First-principles data

r²SCAN+U run on NaCuCoO4 [P2/m] (remark: One compound that might be among its lowest competing phases, Cu5Co19O32 (structure by analogy, space group R3m, with 56 atoms in its primitive cell), went uncalculated, so the energy above the hull may be too low) finished: energy above the hull (EAH) = 70 meV atom⁻¹
HSE06 run on KNaMnSe3 [P-1] finished: theoretical bandgap = 0.00 eV
r2SCAN run on Sr4Bi6O19 [I23] finished: Bi 6s orbital occupancy per atom = 1.0, DOS-weighted average of E − E_VBM over occupied Bi 6s states = -9.12 eV, Bi 6p orbital occupancy per atom = 1.1, DOS-weighted average of E − E_VBM over occupied Bi 6p states = -4.27 eV, O 2p orbital occupancy per atom = 5.0, DOS-weighted average of E − E_VBM over occupied O 2p states = -2.21 eV
r2SCAN run on La2NiPtP2 [P-6m2] finished: Im ε_inter at ħω = 0.5 eV = 26, Im ε_inter at ħω = 0.75 eV = 12, Im ε_inter at ħω = 1 eV = 21, Im ε_inter at ħω = 1.25 eV = 23, Im ε_inter at ħω = 1.5 eV = 14, Im ε_inter at ħω = 2 eV = 12